Simulation summary

CuTaO3 (R-3c), at 6 GPa | LDA | cell volume per atom: 10 Å^3/atom
Ca2TiCrO6 (P4/mmm) | PET-OMat-S (machine-learned potential) | cell volume per atom: 11 Å^3/atom
GeSi3C3Sn (P3m1) | PBE+D3(BJ) | cell volume per atom: 14 Å^3/atom
NaYCr2O6 (Pmn21) | PBE+U | net magnetic moment μ: 0.4 μB/atom
MnFePt6 (P4/mmm) | PBEsol | formation energy per atom: -0.3 eV per atom
Ca2PH (P3m1) | PET-OMat-S (machine-learned potential) | G_VRH: 8.52 GPa | E_VRH: 23.14 GPa | stiffness matrix element C11: 58.25 GPa | stiffness matrix element C12: 28.95 GPa | stiffness matrix element C13: 12.50 GPa | stiffness matrix element C33: 35.11 GPa
Pb₃Si₅ (lead silicide) (No. 160) | PBEsol | DOS within ~0.2 eV of EF: 0.109 states/eV per atom
hexagonal boron nitride, (0001) in-plane biaxial strain of +1.2% | LDA | E(ε) − E(0): 8.867 meV atom⁻¹ | average in-plane stress (tensile positive): 13.51 GPa